First-principles data

HSE06 predicts that diffusion of the O vacancy along the Σ13 (510)[001] symmetric tilt grain boundary in rock-salt MgO (charge 0) (remark: not checked against measurements; not relaxed in its magnetic state) has a segregation energy of the defect from the MgO lattice interior (negative = trapped at the boundary) of -0.65 eV.